Task: estimate the RPBE on r²SCAN geometries result for Zn diffusing by the vacancy mechanism in ZrC (zirconium carbide) (space group Fm-3m) (on Zr's site, paired with a vacancy of Zr, rich limits set by the pure elements or spontaneous vacancies, ignoring other compounds) (remark: the same calculation in r2SCAN missed its lab check; a lower path may be missing; diffusion in real samples may be far faster).
Answer: Zr-rich activation energy for diffusion via equilibrium vacancies 7.64 eV and C-rich activation energy for diffusion via equilibrium vacancies 6.76 eV

Task: estimate the r2SCAN meta-GGA result for Rh vacancy diffusion in Rh-Al compound RhAl (space group Pm-3m) (self-diffusion, rich limits set by the pure elements or spontaneous vacancies, ignoring other compounds) (remark: this method missed its lab check; diffusion in real samples may be far faster).
Answer: Rh-rich activation energy for diffusion via equilibrium vacancies 5.35 eV and Al-rich activation energy for diffusion via equilibrium vacancies 3.57 eV

Q: What does optB86b-vdW on r²SCAN geometries give for Au diffusing by the vacancy mechanism in W2C (tungsten carbide) (space group P-31m) (on W's site, paired with a vacancy of W, rich limits set by the pure elements or spontaneous vacancies, ignoring other compounds) (remark: the same calculation in r2SCAN missed its lab check; diffusion in real samples may be far faster)?
A: The W-rich activation energy for diffusion via equilibrium vacancies is 4.29 eV and the C-rich activation energy for diffusion via equilibrium vacancies is 4.21 eV.

Task: estimate the RPBE on r²SCAN geometries result for Hf diffusing by the vacancy mechanism in ZrSi2 (zirconium silicide) (space group Cmcm) (on Zr's site, paired with a vacancy of Zr, axes c < a < b, rich limits set by the pure elements or spontaneous vacancies, ignoring other compounds) (remark: the same calculation in r2SCAN missed its lab check; diffusion in real samples may be far faster).
Answer: Zr-rich activation energy for diffusion via equilibrium vacancies 8.06 eV and Si-rich activation energy for diffusion via equilibrium vacancies 6.40 eV

Q: What does RPBE on r²SCAN geometries give for Au diffusing by the vacancy mechanism in Ti2AlN (titanium aluminum nitride) (space group P6_3/mmc) (on Al's site, paired with a vacancy of Al) (remark: the same calculation in r2SCAN missed its lab check; diffusion in real samples may be far faster)?
A: The Q with thermal equilibrium vacancies (relative to bulk Al) is 3.65 eV.

Q: What does RPBE on r²SCAN geometries give for Os migration by the vacancy mechanism in TaN (space group P-62m) (on Ta's site, paired with a vacancy of Ta, rich limits set by the pure elements or spontaneous vacancies, ignoring other compounds) (remark: the same calculation in r2SCAN missed its lab check; may not be converged with the cell's size; diffusion in real samples may be far faster)?
A: The Ta-rich activation energy for diffusion via equilibrium vacancies is 5.19 eV and the N-rich activation energy for diffusion via equilibrium vacancies is 3.22 eV.

Q: What does PBEsol on r²SCAN geometries give for Sn migration by the vacancy mechanism in Ru2Al3 (space group I4/mmm) (starting from Sn on Ru's site and a vacancy of Ru, whose lowest pair has Sn moved to Al's site, rich limits set by the pure elements or spontaneous vacancies, ignoring other compounds) (remark: the same calculation in r2SCAN missed its lab check; an upper bound; diffusion in real samples may be far faster)?
A: The Ru-rich activation energy for diffusion via equilibrium vacancies is 5.43 eV and the Al-rich activation energy for diffusion via equilibrium vacancies is 3.75 eV.

Task: estimate the PBEsol on r²SCAN geometries result for Ge migration by the vacancy mechanism in Ti2CN (space group I41/amd) (an ordered alloy, on Ti's site, paired with a vacancy of Ti) (remark: the same calculation in r2SCAN missed its lab check; diffusion in real samples may be far faster).
Answer: Q with thermal equilibrium vacancies (relative to bulk Ti) 9.88 eV

Task: estimate the optB86b-vdW on r²SCAN geometries result for In diffusing by the vacancy mechanism in IrO2 (iridium oxide) (space group P4_2/mnm) (on Ir's site, paired with a vacancy of Ir, rich limits set by the pure elements or spontaneous vacancies, ignoring other compounds) (remark: the same calculation in r2SCAN missed its lab check; diffusion in real samples may be far faster).
Answer: Ir-rich activation energy for diffusion via equilibrium vacancies 7.53 eV and O-rich activation energy for diffusion via equilibrium vacancies 4.69 eV

Q: What does PBEsol on r²SCAN geometries give for Sc migration by the vacancy mechanism in Ir (space group Fm-3m) (on Ir's site, paired with a vacancy of Ir) (remark: the same calculation in r2SCAN missed its lab check on differences between solutes)?
A: The Q with thermal equilibrium vacancies is 4.55 eV and the activation energy of diffusion at a fixed vacancy concentration is 2.72 eV.

Q: What does optB86b-vdW on r²SCAN geometries give for Ge diffusing by the vacancy mechanism in RuSi (ruthenium silicide) (space group Pm-3m) (on Si's site, paired with a vacancy of Si, rich limits set by the pure elements or spontaneous vacancies, ignoring other compounds) (remark: the same calculation in r2SCAN missed its lab check; diffusion in real samples may be far faster)?
A: The Ru-rich activation energy for diffusion via equilibrium vacancies is 1.71 eV and the Si-rich activation energy for diffusion via equilibrium vacancies is 2.32 eV.

Q: What does PBEsol on r²SCAN geometries give for Zn diffusing by the vacancy mechanism in Nb4N3 (niobium nitride) (space group I4/mmm) (on Nb's site, paired with a vacancy of Nb, rich limits set by the pure elements or spontaneous vacancies, ignoring other compounds) (remark: the same calculation in r2SCAN missed its lab check; diffusion in real samples may be far faster)?
A: The Nb-rich activation energy for diffusion via equilibrium vacancies is 5.48 eV and the N-rich activation energy for diffusion via equilibrium vacancies is 3.44 eV.

Task: estimate the r2SCAN meta-GGA result for Cd migration by the vacancy mechanism in Ta (space group Im-3m) (on Ta's site, paired with a vacancy of Ta) (remark: this method missed its lab check on differences between solutes).
Answer: Q with thermal equilibrium vacancies 3.87 eV and activation energy of diffusion at a fixed vacancy concentration 0.71 eV

Task: estimate the PBEsol on r²SCAN geometries result for W diffusing by the vacancy mechanism in Ti2AlC (titanium aluminum carbide) (space group P6_3/mmc) (starting from W on Al's site and a vacancy of Al, whose lowest pair has W moved to Ti's site) (remark: the same calculation in r2SCAN missed its lab check; diffusion in real samples may be far faster).
Answer: Q with thermal equilibrium vacancies (relative to bulk Al) 3.77 eV

Q: What does optB86b-vdW on r²SCAN geometries give for Li migration by the vacancy mechanism in W (space group Pm-3n) (on W's site, paired with a vacancy of W) (remark: the same calculation in r2SCAN missed its lab check on differences between solutes)?
A: The Q with thermal equilibrium vacancies is 5.85 eV and the activation energy of diffusion at a fixed vacancy concentration is 2.24 eV.

Task: estimate the PBEsol on r²SCAN geometries result for Ge migration by the vacancy mechanism in TiTaN2 (space group I41/amd) (an ordered alloy, on N's site, paired with a vacancy of N) (remark: the same calculation in r2SCAN missed its lab check; diffusion in real samples may be far faster).
Answer: E_a for diffusion, equilibrium c_v, vs. N2 4.71 eV